Simulation summary

Within harmonic transition-state theory on r2SCAN+rVV10//rev-vdW-DF2, the reaction Me-amd* → CH3NC(CH3)NCH2* + H* on Al/Co-terminated CoAl(110) (Me-amd: N,N'-dimethylacetamidinate) (remark: the same calculation in rev-vdW-DF2 missed its lab check on barriers; the energy of spin polarization is rev-vdW-DF2's; the program warned about an electronic state; the slab's lower magnetic state isn't used) is found to have a 200 °C forward rate constant, log10(k/s⁻¹) of 9.5, a 300 °C forward rate constant, log10(k/s⁻¹) of 9.9, a 400 °C forward rate constant, log10(k/s⁻¹) of 10.1 and a 300 °C reverse rate constant per site at unit coverages, log10(k/s⁻¹) of 5.4.
the reaction COH* → OH* + C* on Si-terminated Mo5Si3(110) was studied in harmonic transition-state theory on RPBE//rev-vdW-DF2, where its 200 °C forward rate constant, log10(k/s⁻¹) equals -2.0, its 300 °C forward rate constant, log10(k/s⁻¹) equals 0.6, its 400 °C forward rate constant, log10(k/s⁻¹) equals 2.3 and its 300 °C reverse rate constant per site at unit coverages, log10(k/s⁻¹) equals 0.4.